Computed values

PBEsol run on TiCu2Al(10-10) surface in P63/mmc, 10.6 Å film finished: surface energy = 2.47 J/m2
r²SCAN run on ScAu5(10-10) surface in P-62m, 4.3 Å film finished: surface energy = 1.13 J/m2
PBEsol run on ZrTaW2C4(010) surface in P21/m, 7.8 Å film finished: surface energy = 3.19 J/m2
PBEsol run on SrZnSb2(100) surface in I4/mmm, 10.9 Å film finished: surface energy = 0.70 J/m2
vdW-DF3-opt1 run on V5RhPt4(110) surface in P4/mmm, 7.6 Å film (remark: doubtful: it includes the strain energy of another functional's geometry) finished: surface energy = 3.01 J/m2
SOGGA run on Ca3Al2Ge4(010) surface in C2/m, 8.2 Å film (remark: doubtful: it includes the strain energy of another functional's geometry) finished: surface energy = 1.06 J/m2
PBEsol run on rubidium tin trichloride (RbSnCl3) in Amm2, (010) slab, 7.6 Å film (remark: doubtful: the cells may differ in a second way, such as a distortion that only some of them made, so their differences needn't come from the stated change) finished: surface energy = 0.03 J/m2
r2SCAN+SOC run on Zr6CuTe2 in P-62m, (10-10) surface, 19.7 Å film (remark: doubtful: it includes the strain energy of another functional's geometry) finished: surface energy = 1.37 J/m2
HSEsol run on CsK4H5(010) surface in C2/m, 8.1 Å film (remark: doubtful: it includes the strain energy of another functional's geometry) finished: surface energy = 0.28 J/m2
r2SCAN+D3(BJ) run on Cs2HgSnTe4(100) surface in I-42m, 4.5 Å film finished: surface energy = 0.27 J/m2
LDA run on zinc selenide (ZnSe) in R3m, (11-20) slab, 4.0 Å film (remark: doubtful: it includes the strain energy of another functional's geometry) finished: surface energy = 0.49 J/m2 [observed: ZnSe (F-43m): surface energy 0.6 J/m² ((110) face, fracture energy, fracture experiments)]
PBEsol run on LaPdMnGe2 in I-4m2, (100) surface, 6.4 Å film finished: surface energy = 1.53 J/m2
vdW-DF-cx run on MgGa2GeN4 in I-42m, (100) surface, 11.4 Å film (remark: doubtful: it includes the strain energy of another functional's geometry) finished: surface energy = 3.28 J/m2
MACE-MPA-0 (machine-learned potential) run on Ba2Pt6AlP(11-20) surface in R-3m, 6.5 Å film finished: surface energy = 0.92 J/m2
HSE06 run on Ti2GaC(11-20) surface in R3m, 9.1 Å film (remark: doubtful: it includes the strain energy of another functional's geometry) finished: surface energy = 2.55 J/m2
HSEsol run on Ca3Ga4Al2(010) surface in C2/m, 6.6 Å film (remark: doubtful: it includes the strain energy of another functional's geometry) finished: surface energy = 1.10 J/m2
HISS run on CsVSe3(110) surface in C2221, 6.5 Å film (remark: doubtful: it includes the strain energy of another functional's geometry) finished: surface energy = 0.11 J/m2
HSE06 run on Pd2AuTe6(10-10) surface in P-31m, 12.3 Å film (remark: doubtful: it includes the strain energy of another functional's geometry) finished: surface energy = 0.59 J/m2
r2SCAN+SOC run on Ag2CdGeSe3Te(010) surface in Cm, 4.2 Å film (remark: doubtful: it includes the strain energy of another functional's geometry) finished: surface energy = 0.40 J/m2
MS-PBEl run on ZrIrCoZn(110) surface in F-43m, 4.3 Å film (remark: doubtful: it includes the strain energy of another functional's geometry) finished: surface energy = 1.89 J/m2
PET-MAD-S 1.6 (machine-learned potential) run on SrLaO4(010) surface in Cm, 8.1 Å film finished: surface energy = 0.85 J/m2
BLYP run on CaRhSb2(100) surface in P4/nmm, 6.5 Å film finished: surface energy = 0.56 J/m2
HSE12s run on BaCaNi4Ge2(11-20) surface in P-6m2, 8.1 Å film (remark: doubtful: it includes the strain energy of another functional's geometry) finished: surface energy = 1.13 J/m2
vdW-DF-C09 run on Ag2HgGeSe4 in I-42m, (100) surface, 11.8 Å film (remark: doubtful: it includes the strain energy of another functional's geometry) finished: surface energy = 0.61 J/m2